DFT results

| formula | symmetry | system | theory | remark | result |
|---|---|---|---|---|---|
| chalcopyrite ZnGeAs2 | I-42d | +2.4% uniaxial strain along [100] | MACE-MPA-0 (machine-learned potential) | - | energy relative to the unstrained structure 2.112 meV atom⁻¹; stress along the uniaxial loading direction (positive for tension) 1.219 GPa |
| orthorhombic Ca3Y intermetallic | Cmmm, no. 65 | at 6 gigapascals | PBEsol | - | V/N 30.4 Å^3/atom |
| tetragonal Mn5Fe2Co3 intermetallic | P4/mmm, no. 123 | - | OFR2 | - | density of states N(E) averaged over approximately EF ± 0.2 eV 0.695 states/eV per atom; spin polarization around the Fermi energy 82.38 %; largest single-site spin moment (m_max) 2.814 μ_B |
| SnGe2 | P6222 | - | MS1 | - | enthalpy of formation 0.25 eV per atom |
| CsBrF6 | R-3m | - | LDA | - | theoretical minimum direct band gap 3.872 eV |
| monoclinic Hf2S2SeTe | Cm, no. 8 | ordering with Cm symmetry, 50% of pairs unlike | r2SCAN+rVV10 | - | enthalpy of formation -1.36 eV per atom |
| Mg4Ta2Ni3Pd3 | P4/mmm | on the lattice of Mg4Ta2Pd3Pt3 | PET-OMat-S (machine-learned potential) | - | Hill-averaged shear modulus GH 31.62 GPa; Hill-averaged Young's modulus 83.41 GPa; elastic stiffness coefficient c11 105.2 GPa; elastic stiffness coefficient c12 44.45 GPa; elastic stiffness coefficient c13 75.72 GPa; elastic stiffness coefficient c33 107.3 GPa |
| Rh2CoAs | I4/mmm | - | PBEsol | - | total magnetic moment per atom 0.51 μB per atom |
| cubic K2ReCl6 | - | +3% [001] uniaxial strain, lateral dimensions fixed | HSE06 | not the ground state | theoretical E_gap 2.82 eV |
| tetragonal Cs2KYBr6 (cesium potassium yttrium bromide) | P4/mmm, no. 123 | ordering with P4/mmm symmetry, 33% of pairs unlike | HSE06 | - | crystallographic density Dx 3.436 g/cm^3; mean NN distance 3.030 angstrom |
| trigonal Ge2Sn3S2Se8 | P3m1, no. 156 | at the lattice parameters of Zr2Sn3S2Se8 | HSE06+D3 | - | theoretical E_gap 0.80 eV |
| orthorhombic BaPb4Se5 (barium lead selenide) | Immm, no. 71 | - | SCAN | - | theoretical minimum direct band gap 1.284 eV |